Simulation summary

An N atom (in C6H18HfMgN3O; bonded to 2 C and Hf; one of 2 alike) of the adsorbed product of the step Mg-O-H* + Hf(NMe2)4 → Mg-O-Hf(NMe2)3* + HNMe2 (earlier: MgCp2 binds at O-H and loses Cp as CpH, then H2O replaces the grafted group's Cp with OH, releasing CpH) on (101)-oriented α-cristobalite SiO$_{2}$ with a single-silanol surface concentration of 4.9 × 10¹⁴ cm⁻² (coverage 0.61 per nm²) was studied in PBEsol ΔSCF on r2SCAN+rVV10 geometries (remark: its lab check passed, but had no case like this; the product may have lower forms), where its core-level N 1s binding energy (from the vacuum level of the adsorbate-free surface, calibrated to one measured line) equals 403.66 eV. Within HSE06 ΔSCF on r2SCAN+rVV10 geometries, a surface N atom (bonded to H and Si, and to B of the adsorbate; donating an H bond to N; level with the adsorbate-free surface's top heavy atom) beside the adsorbed product of the step N-BCl2* + NH3 → N-BCl(NH2)* + HCl (earlier: BCl3 binds at N-H and loses Cl as HCl) on (0001) surface of β-Si$_{3}$N$_{4}$ with NH$_{2}$ and NH coverages of 6.0 and 6.0 nm⁻² (coverage 0.67 per nm²) (remark: its lab check passed, but had no case like this; the product may have lower forms) is found to have a core-level N 1s binding energy (from the vacuum level of the adsorbate-free surface, calibrated to one measured line) of 401.52 eV and a core-level N 1s binding-energy shift (relative to the substrate's own line) of 1.08 eV.